Computed values

RbZn2Bi2 (I4/mmm), pair: Bi Zn | a learned potential | cost of the cheapest exchange of two atoms by a learned potential: 1.97 eV | height of the lowest other order in a small cell by a learned potential: 296 meV per atom
GaNi (P6/mmm, hexagonal), pair: Ga Ni | a learned potential | cost of the cheapest exchange of two atoms by a learned potential: 1.91 eV | height of the lowest other order in a small cell by a learned potential: 225 meV per atom